DFT results

hybrid DFT (HSE06) gives SmRh (Pm-3m, no. 221) a density of states within about 0.4 eV of the Fermi level of 1.590 states/eV per atom, a spin polarisation near the Fermi level of 80.20 % and a largest spin moment on one atom of 5.771 μB. DFT (r2SCAN) gives a bismuth atom occupying a tin lattice site (Bi_Sn) (next to 3 Ag and 6 Lu) in LuAgSn (P31m, no. 157) (on 1 of 9 sublattice sites) a density of states within about 0.4 eV of the Fermi level of 0.228 states/eV per atom. DFT (r2SCAN) gives β-MoGe2 a density of states within about 0.4 eV of the Fermi level of 0.203 states/eV per atom. HSE03 predicts that In substituting for Fe in FePt2Ni (P4/mmm) (1 in 8) has a density of states within about 0.4 eV of the Fermi level of 0.291 states/eV per atom, a spin polarisation near the Fermi level of -32.07 %, a net spin moment of the cell of 38.93 μB and a largest spin moment on one atom of 3.716 μB. DFT-PBEsol gives neutral antisite zinc on the gallium sublattice (Zn_Ga) in TiAuZnGa (Pmmm, no. 47) (32 atoms per supercell) a density of states within about 0.4 eV of the Fermi level of 0.625 states/eV per atom. TPSS gives RuFe2Al3 (P4/mmm, no. 123) a density of states within about 0.4 eV of the Fermi level of 0.780 states/eV per atom, a spin polarisation near the Fermi level of -47.09 % and a largest spin moment on one atom of 1.606 μB. HISS predicts that a zirconium atom occupying a hafnium lattice site (Zr_Hf) in AlB2-type HfB2 (on 1 of 8 sublattice sites) has a density of states within about 0.4 eV of the Fermi level of 0.084 states/eV per atom. BEEF-vdW predicts that ScS (P63/mmc, no. 194) has a density of states within about 0.4 eV of the Fermi level of 0.450 states/eV per atom. DFT (r2SCAN) gives a silver atom occupying a copper lattice site (Ag_Cu) in Ti2FePt2CuAl2 (P-4m2, no. 115) (on 1 of 4 sublattice sites) a density of states within about 0.4 eV of the Fermi level of 0.473 states/eV per atom, a spin polarisation near the Fermi level of 9.74 %, a net spin moment of the cell of 7.053 μB and a largest spin moment on one atom of 2.142 μB. DFT-PBEsol predicts that HfTa4Sb4 (I4/m, no. 87) has a density of states within about 0.4 eV of the Fermi level of 0.462 states/eV per atom and an energy of mixing from Hf5Sb4 and Ta5Sb4 in the I4/m structure of 41.06 meV/atom. DFT (r2SCAN) predicts that Co substituting for Ni in V6IrNi (Pm-3) (1 in 4) has a density of states within about 0.4 eV of the Fermi level of 0.931 states/eV per atom. DFT (LDA) gives a neutral Zr vacancy (13-fold site) in Zr4Zn2In5 (P2/m) (33-atom cell) a density of states within about 0.4 eV of the Fermi level of 0.561 states/eV per atom. HSEsol predicts that AgCuNiSn (R-3m, no. 166) has a density of states within about 0.4 eV of the Fermi level of 0.318 states/eV per atom. r²SCAN+SOC gives ZrRuAl (P31m, no. 157) a density of states within about 0.4 eV of the Fermi level of 0.649 states/eV per atom. DFT (r2SCAN) predicts that neutral antisite antimony on the tin sublattice (Sb_Sn) (next to 11 Ag and 1 Cu) in Ag11CuSn3Sb (Pmm2, no. 25) (32 atoms per supercell) has a density of states within about 0.4 eV of the Fermi level of 0.247 states/eV per atom. rev-vdW-DF2 gives Hf5Co2Sb (Fmmm, no. 69) a density of states within about 0.4 eV of the Fermi level of 1.048 states/eV per atom. hybrid DFT (HSE06) predicts that Cr substituting for W in W2C (P-31m) (1 in 18) has a density of states within about 0.4 eV of the Fermi level of 0.446 states/eV per atom. vdW-DF predicts that Ti3Ta2Nb2Ru7 (Pm, no. 6) has a density of states within about 0.4 eV of the Fermi level of 0.622 states/eV per atom. DFT (r2SCAN) predicts that a neutral ruthenium vacancy (V_Ru) in KRuO3 (R-3, no. 148) (70 atoms per supercell) (remark: doubtful: the cells may differ in a second way, such as a distortion that only some of them made, so their differences needn't come from the stated change) has a density of states within about 0.4 eV of the Fermi level of 0.385 states/eV per atom. r²SCAN-L gives Pt4PdCu7 (P-3m1, no. 164) a density of states within about 0.4 eV of the Fermi level of 0.420 states/eV per atom. hybrid DFT (HSE06) predicts that a neutral scandium vacancy (V_Sc) in ScRhAu2 (P4/mmm, no. 123) (32 atoms per supercell) has a density of states within about 0.4 eV of the Fermi level of 0.258 states/eV per atom. hybrid DFT (HSE06) gives CrB-type YSi a density of states within about 0.4 eV of the Fermi level of 0.418 states/eV per atom. DFT (r2SCAN) predicts that Ni substituting for Co in Fe2CoPt3 (P4/mmm) (12.5% Ni) has a density of states within about 0.4 eV of the Fermi level of 0.682 states/eV per atom, a spin polarisation near the Fermi level of -58.59 %, a net spin moment of the cell of 75.48 μB and a largest spin moment on one atom of 3.283 μB. hybrid DFT (HSE06) gives neutral antisite cobalt on the ruthenium sublattice (Co_Ru) in MgRuCoSi (F-43m, no. 216) (32 atoms per supercell) a density of states within about 0.4 eV of the Fermi level of 0.223 states/eV per atom. hybrid DFT (HSE06) gives a cobalt atom occupying a silicon lattice site (Co_Si) in Mn5Si3-type Ti5Si3 (on 1 of 12 sublattice sites) a density of states within about 0.4 eV of the Fermi level of 0.489 states/eV per atom. r²SCAN+SOC predicts that Zr4GeP2 (P21/m) has a density of states within about 0.4 eV of the Fermi level of 0.449 states/eV per atom. DFT (LDA) gives MgTaRuCo (F-43m, no. 216) a density of states within about 0.4 eV of the Fermi level of 0.344 states/eV per atom. DFT (r2SCAN) predicts that a neutral Te vacancy in Y4As3Te (Pmmm) (32-atom cell) has a density of states within about 0.4 eV of the Fermi level of 0.259 states/eV per atom. rev-vdW-DF2 gives a gallium atom occupying a silicon lattice site (Ga_Si) in MgRuRhSi (F-43m, no. 216) (on 1 of 8 sublattice sites) a density of states within about 0.4 eV of the Fermi level of 0.448 states/eV per atom. hybrid DFT (HSE06) gives a phosphorus atom occupying a nitrogen lattice site (P_N) (site 1 of 2) in In3N2As (P3m1, no. 156) (on 1 of 8 sublattice sites) a density of states within about 0.4 eV of the Fermi level of 0.095 states/eV per atom. DFT (r2SCAN) gives V12Co3Pd (Fm-3, no. 202) a density of states within about 0.4 eV of the Fermi level of 1.052 states/eV per atom and an energy of mixing from V3Co and V3Pd in the Pm-3n structure of 2.419 meV/atom. HSE12 gives Y substituting for Ta in Ta (Im-3m) (1 in 32) a density of states within about 0.4 eV of the Fermi level of 0.986 states/eV per atom.